Task: estimate the transition-state theory with Eckart tunneling on PW6B95-D3(BJ)//ωB97X-D3(BJ) result for the gas-phase protolysis Al(CH3)2Cl + CH3SH → Al(CH3S)(CH3)Cl + CH4 (remark: the same calculation in ωB97M-V missed its lab check on rates).
Answer: log10 of the high-pressure-limit rate constant (cm³ molecule⁻¹ s⁻¹) at 100 °C -16.9, log10 of the high-pressure-limit rate constant (cm³ molecule⁻¹ s⁻¹) at 200 °C -16.4, log10 of the high-pressure-limit rate constant (cm³ molecule⁻¹ s⁻¹) at 300 °C -16.1 and log10 of the high-pressure-limit rate constant (cm³ molecule⁻¹ s⁻¹) at 400 °C -15.8

Q: What does transition-state theory with Eckart tunneling on r²SCAN-D4//ωB97X-D3(BJ) give for the oxidative addition reaction Rh(CH2CHCH2)(CO)2 + GeH4 → RhH(CH2CHCH2)(GeH3)(CO)2 in the gas phase (remark: the same calculation in ωB97M-V missed its lab check on rates; part of the path wasn't followed, so the barrier may be higher; may be far slower at low pressure)?
A: The log10 of the high-pressure-limit rate constant (cm³ molecule⁻¹ s⁻¹) at 100 °C is -14.5, the log10 of the high-pressure-limit rate constant (cm³ molecule⁻¹ s⁻¹) at 200 °C is -14.3, the log10 of the high-pressure-limit rate constant (cm³ molecule⁻¹ s⁻¹) at 300 °C is -14.2 and the log10 of the high-pressure-limit rate constant (cm³ molecule⁻¹ s⁻¹) at 400 °C is -14.1.

Q: What does transition-state theory with Eckart tunneling on ωB97M-V//ωB97X-D3(BJ) give for the gas-phase reaction WOF4 + CH3CH2OH → WO(CH3CH2O)F3 + HF (remark: this method missed its lab check on rates; overstated, as the saddle lies below the reactants)?
A: The log10 of the high-pressure-limit rate constant (cm³ molecule⁻¹ s⁻¹) at 100 °C is -14.1, the log10 of the high-pressure-limit rate constant (cm³ molecule⁻¹ s⁻¹) at 200 °C is -14.2, the log10 of the high-pressure-limit rate constant (cm³ molecule⁻¹ s⁻¹) at 300 °C is -14.3 and the log10 of the high-pressure-limit rate constant (cm³ molecule⁻¹ s⁻¹) at 400 °C is -14.3.

Task: estimate the transition-state theory with Eckart tunneling on ωB97M-V//ωB97X-D3(BJ) result for the gas-phase ligand exchange via proton transfer MoF5 + CH3CH(CH3)OH → Mo(CH3CH(CH3)O)F4 + HF (remark: this method missed its lab check on rates; overstated, as the saddle lies below the reactants).
Answer: log10 of the high-pressure-limit rate constant (cm³ molecule⁻¹ s⁻¹) at 100 °C -12.1, log10 of the high-pressure-limit rate constant (cm³ molecule⁻¹ s⁻¹) at 200 °C -12.9, log10 of the high-pressure-limit rate constant (cm³ molecule⁻¹ s⁻¹) at 300 °C -13.3 and log10 of the high-pressure-limit rate constant (cm³ molecule⁻¹ s⁻¹) at 400 °C -13.6

Task: estimate the transition-state theory with Eckart tunneling on PW6B95-D3(BJ)//ωB97X-D3(BJ) result for the gas-phase reaction Ta(CH3)3(NH2)Cl + NH3 → Ta(CH3)3(NH2)2 + HCl (remark: the same calculation in ωB97M-V missed its lab check on rates; a lower saddle may exist).
Answer: log10 of the high-pressure-limit rate constant (cm³ molecule⁻¹ s⁻¹) at 100 °C -23.9, log10 of the high-pressure-limit rate constant (cm³ molecule⁻¹ s⁻¹) at 200 °C -21.7, log10 of the high-pressure-limit rate constant (cm³ molecule⁻¹ s⁻¹) at 300 °C -20.3 and log10 of the high-pressure-limit rate constant (cm³ molecule⁻¹ s⁻¹) at 400 °C -19.2

Q: What does transition-state theory with Eckart tunneling on r²SCAN-D4//ωB97X-D3(BJ) (ωB97X-V for some structures) give for the gas-phase oxidative addition Ru(PhEt) + HF → RuH(PhEt)F (PhEt: ethylbenzene) (remark: the same calculation in ωB97M-V missed its lab check on rates; needs a change of spin, so may be far slower; may be far slower at low pressure; a path in another spin may be far faster)?
A: The log10(k_∞/cm³ molecule⁻¹ s⁻¹) at 100 °C on the triplet surface is -11.5, the log10(k_∞/cm³ molecule⁻¹ s⁻¹) at 200 °C on the triplet surface is -11.7, the log10(k_∞/cm³ molecule⁻¹ s⁻¹) at 300 °C on the triplet surface is -11.8 and the log10(k_∞/cm³ molecule⁻¹ s⁻¹) at 400 °C on the triplet surface is -11.8.

Task: estimate the transition-state theory with Eckart tunneling on PW6B95-D3(BJ)//ωB97X-D3(BJ) result for the gas-phase ligand substitution of RhCl3 with SiH3N(CH3)2, giving Rh(N(CH3)2)Cl2 and releasing SiH3Cl (remark: not checked against measurements; in ωB97M-V at 300 °C it's limited by collisions, so only an upper bound; a ground state's spin is unsure; part of the path wasn't followed, so the barrier may be higher; needs a change of spin, so may be far slower; overstated, as the saddle lies below the reactants).
Answer: decadic logarithm of the infinite-pressure rate coefficient in cm³ s⁻¹ molecule⁻¹ for the singlet route at 100 °C -9.5, decadic logarithm of the infinite-pressure rate coefficient in cm³ s⁻¹ molecule⁻¹ for the singlet route at 200 °C -9.5, decadic logarithm of the infinite-pressure rate coefficient in cm³ s⁻¹ molecule⁻¹ for the singlet route at 300 °C -9.4 and decadic logarithm of the infinite-pressure rate coefficient in cm³ s⁻¹ molecule⁻¹ for the singlet route at 400 °C -9.4

Q: What does transition-state theory with Eckart tunneling on r²SCAN-D4//ωB97X-D3(BJ) give for the vapor-phase conversion of MoO2F2 and SiCl3 into MoO2F and SiCl3F by an abstraction mechanism (remark: not checked against measurements; overstated, as the saddle lies below the reactants)?
A: The log10 of the high-pressure-limit rate constant (cm³ molecule⁻¹ s⁻¹) at 100 °C is -16.0, the log10 of the high-pressure-limit rate constant (cm³ molecule⁻¹ s⁻¹) at 200 °C is -15.8, the log10 of the high-pressure-limit rate constant (cm³ molecule⁻¹ s⁻¹) at 300 °C is -15.7 and the log10 of the high-pressure-limit rate constant (cm³ molecule⁻¹ s⁻¹) at 400 °C is -15.6.

Task: estimate the transition-state theory with Eckart tunneling on PW6B95-D3(BJ)//ωB97X-D3(BJ) result for the gas-phase silylation Hf(N(CH3)2)4 + SiH2Cl2 → Hf(N(CH3)2)3(SiHCl2) + HN(CH3)2 (remark: not checked against measurements; part of the path wasn't followed, so the barrier may be higher).
Answer: log10 of the high-pressure-limit rate constant (cm³ molecule⁻¹ s⁻¹) at 100 °C -24.1, log10 of the high-pressure-limit rate constant (cm³ molecule⁻¹ s⁻¹) at 200 °C -22.3, log10 of the high-pressure-limit rate constant (cm³ molecule⁻¹ s⁻¹) at 300 °C -21.0 and log10 of the high-pressure-limit rate constant (cm³ molecule⁻¹ s⁻¹) at 400 °C -20.2

Q: What does transition-state theory with Eckart tunneling on PW6B95-D3(BJ)//ωB97X-D3(BJ) give for the gas-phase ligand-exchange reaction AlCl3 + SiH(CH3)3 → AlHCl2 + SiCl(CH3)3 (remark: not checked against measurements)?
A: The log10 of the high-pressure-limit rate constant (cm³ molecule⁻¹ s⁻¹) at 400 °C is -17.5.

Task: estimate the transition-state theory with Eckart tunneling on ωB97M-V//ωB97X-D3(BJ) result for the vapor-phase abstraction reaction of Nb(CH3)3Cl2 with chlorine atoms producing Nb(CH2)(CH3)2Cl2 and HCl (remark: not checked against measurements).
Answer: log10 of the high-pressure-limit rate constant (cm³ molecule⁻¹ s⁻¹) at 100 °C -10.2, log10 of the high-pressure-limit rate constant (cm³ molecule⁻¹ s⁻¹) at 200 °C -10.4, log10 of the high-pressure-limit rate constant (cm³ molecule⁻¹ s⁻¹) at 300 °C -10.5 and log10 of the high-pressure-limit rate constant (cm³ molecule⁻¹ s⁻¹) at 400 °C -10.6

Q: What does transition-state theory with Eckart tunneling on PBE0-D3(BJ)//ωB97X-D3(BJ) give for the ligand exchange Sn(N(CH3)2)4 + SiH2Cl2 → Sn(N(CH3)2)3Cl + SiH2ClN(CH3)2 in the gas phase (remark: not checked against measurements; part of the path wasn't followed, so the barrier may be higher; a lower saddle may exist; overstated, as the saddle lies below the reactants)?
A: The log10 of the high-pressure-limit rate constant (cm³ molecule⁻¹ s⁻¹) at 100 °C is -15.4, the log10 of the high-pressure-limit rate constant (cm³ molecule⁻¹ s⁻¹) at 200 °C is -15.4, the log10 of the high-pressure-limit rate constant (cm³ molecule⁻¹ s⁻¹) at 300 °C is -15.5 and the log10 of the high-pressure-limit rate constant (cm³ molecule⁻¹ s⁻¹) at 400 °C is -15.4.